Computed values

At the DFT-PBEsol level, the (010) facet of Cs2TiF4Cl2 in C2/m, No. 12 (slab thickness = 10.3 Å) shows an average distance from each atom to its closest neighbor of 2.232 angstrom, a z_max − z_min of the slab's atomic positions of 9.237 angstrom and a minimum interatomic distance of 1.831 angstrom.

According to DFT-r2SCAN, the (110) facet of Zr3AlN in Cmcm, No. 63 (slab thickness = 6.4 Å) has an average distance from each atom to its closest neighbor of 2.292 angstrom, a z_max − z_min of the slab's atomic positions of 5.190 angstrom and a minimum interatomic distance of 2.053 angstrom.

According to DFT-PBEsol, a film, in (10-10) orientation, of Ca3IrAl3Si2 (approximately 12 Å thick, indexed in the ordered unit cell, with Sr on the outermost Ca sites) has an average distance from each atom to its closest neighbor of 2.727 angstrom, a thickness between the outermost atoms of 11.46 angstrom and a distance from a substituent to the closest unsubstituted atom of the slab of 3.049 angstrom.

According to DFT-HSE06, the (11-20) facet of SrCaNCl in R3m, No. 160 (slab thickness = 11.2 Å) has an average distance from each atom to its closest neighbor of 2.478 angstrom, a z_max − z_min of the slab's atomic positions of 9.852 angstrom and a minimum interatomic distance of 2.252 angstrom.

According to DFT-r2SCAN, the (110) facet of NbWMo3 in I4mm, No. 107 (slab thickness = 4.5 Å) has an average distance from each atom to its closest neighbor of 2.545 angstrom, a z_max − z_min of the slab's atomic positions of 2.253 angstrom and a minimum interatomic distance of 2.502 angstrom.

At the rev-vdW-DF2 level, an ultrathin sheet of FeCoPBr in Pmm2, No. 25 (3-layer slab) shows an average distance from each atom to its closest neighbor of 2.208 angstrom, a thickness between the outermost atoms of 13.08 angstrom and a mean layer spacing of 5.204 angstrom.

According to DFT-r2SCAN, the (100) facet of Nb3MoCN2 in Immm, No. 71 (slab thickness = 4.4 Å) has an average distance from each atom to its closest neighbor of 2.141 angstrom, a z_max − z_min of the slab's atomic positions of 2.696 angstrom and a minimum interatomic distance of 2.102 angstrom.

At the DFT-HSE06 level, the (110) facet of K3NbO2S2 in Fmm2, No. 42 (slab thickness = 10.3 Å) shows an average distance from each atom to its closest neighbor of 2.270 angstrom, a z_max − z_min of the slab's atomic positions of 9.347 angstrom and a minimum interatomic distance of 1.776 angstrom.

According to DFT-r2SCAN, the (100) surface of ZnAl in P4/nmm (4.2 Å film) has an average distance from each atom to its closest neighbor of 2.691 angstrom, a z_max − z_min of the slab's atomic positions of 2.765 angstrom and a minimum interatomic distance of 2.626 angstrom.

According to DFT-PBEsol, the (100) facet of Fe2Pd6Cu in Fmmm, No. 69 (slab thickness = 3.9 Å) has an average distance from each atom to its closest neighbor of 2.492 angstrom, a z_max − z_min of the slab's atomic positions of 1.968 angstrom and a minimum interatomic distance of 2.464 angstrom.

According to DFT-r2SCAN, the (001) facet of Zr2CoSi2 in C2/m, No. 12 (slab thickness = 8.2 Å) has an average distance from each atom to its closest neighbor of 2.453 angstrom, a z_max − z_min of the slab's atomic positions of 6.362 angstrom and a minimum interatomic distance of 2.236 angstrom.

At the DFT-r2SCAN level, the (001) facet of Y2InN in Cmcm, No. 63 (slab thickness = 9.6 Å) shows an average distance from each atom to its closest neighbor of 2.521 angstrom, a z_max − z_min of the slab's atomic positions of 7.657 angstrom and a minimum interatomic distance of 2.301 angstrom.

According to DFT-r2SCAN, the (11-20) facet of ZnReF6 in R-3, No. 148 (slab thickness = 10.3 Å) has an average distance from each atom to its closest neighbor of 1.936 angstrom, a z_max − z_min of the slab's atomic positions of 9.451 angstrom and a minimum interatomic distance of 1.896 angstrom.

According to DFT-r2SCAN, the (010) facet of silver(II) fluoride (AgF2) in Pbcn, No. 60 (slab thickness = 15.9 Å) has an average distance from each atom to its closest neighbor of 2.081 angstrom, a z_max − z_min of the slab's atomic positions of 14.23 angstrom and a minimum interatomic distance of 2.026 angstrom.

According to r2SCAN+D3(BJ), an ultrathin sheet of Mo2ReS5Te in Cm, No. 8 (2-layer slab) has an average distance from each atom to its closest neighbor of 2.411 angstrom, a thickness between the outermost atoms of 9.809 angstrom and a mean layer spacing of 6.368 angstrom.

According to DFT-PBEsol, the (110) facet of SrCaAg in C2/m, No. 12 (slab thickness = 12.1 Å) has an average distance from each atom to its closest neighbor of 3.062 angstrom, a z_max − z_min of the slab's atomic positions of 11.11 angstrom and a minimum interatomic distance of 2.903 angstrom.

At the DFT-r2SCAN level, the (100) facet of In6PSb5 in C2, No. 5 (slab thickness = 13.6 Å) shows an average distance from each atom to its closest neighbor of 2.721 angstrom, a z_max − z_min of the slab's atomic positions of 11.97 angstrom and a minimum interatomic distance of 2.548 angstrom.

According to DFT-PBEsol, a film, in (010) orientation, of TiRu3Al2 (film thickness ~13 Å, {110}-oriented with respect to the parent cubic axes, Ga in place of the outermost Al) has an average distance from each atom to its closest neighbor of 2.563 angstrom, a thickness between the outermost atoms of 10.58 angstrom and a distance from a substituent to the closest unsubstituted atom of the slab of 2.600 angstrom.

At the HSE06+D3 level, an ultrathin sheet of AlAsSiS in P3m1, No. 156 (3-layer slab) shows an average distance from each atom to its closest neighbor of 2.341 angstrom, a thickness between the outermost atoms of 20.62 angstrom and a mean layer spacing of 8.054 angstrom.

At the DFT-PBEsol level, a film, in (100) orientation, of PdAu (film thickness ca. 9 Å, {0001} surface in the underlying hexagonal setting, Cu substitution at the outermost Au positions) shows an average distance from each atom to its closest neighbor of 2.661 angstrom, a thickness between the outermost atoms of 6.806 angstrom and a distance from a substituent to the closest unsubstituted atom of the slab of 2.623 angstrom.

At the DFT-r2SCAN level, the (101) facet of MoCuAl4 in P4/mmm, No. 123 (slab thickness = 6.7 Å) shows an average distance from each atom to its closest neighbor of 2.425 angstrom.

According to DFT-HSE06, the (100) facet of ordered CdS0.5Te0.5 in Pmn2_1, No. 31 (slab thickness = 8.7 Å) has an average distance from each atom to its closest neighbor of 2.571 angstrom, a z_max − z_min of the slab's atomic positions of 7.407 angstrom and a minimum interatomic distance of 2.476 angstrom.

At the DFT-PBEsol level, the (101) surface of Na4SnSe4 in P-421c (10.8 Å film) shows an average distance from each atom to its closest neighbor of 2.699 angstrom, a z_max − z_min of the slab's atomic positions of 10.21 angstrom and a minimum interatomic distance of 2.500 angstrom.

At the DFT-r2SCAN level, the (100) surface of CaSc2Zn9 in C2/m (12.8 Å film) shows an average distance from each atom to its closest neighbor of 2.650 angstrom, a z_max − z_min of the slab's atomic positions of 11.34 angstrom and a minimum interatomic distance of 2.492 angstrom.